formula	space group	method	result
O7Sc2Ti2	Fd-3m	HSEsol	magnetic moment 0.0 Bohr magnetons per atom
Hf2Si4Ta3	P21/c	r2SCAN	magnetic moment 0.0 Bohr magnetons per atom
CaO6Ru2	P-31m	r2SCAN	density ρ 4.93 g/cm³; decomposition energy (negative if stable) -43 meV per atom; cohesive energy E_c 5.18 eV per atom
double perovskite CdO6Sr2W	P21/c	HSE06	E_f -2.4 eV per atom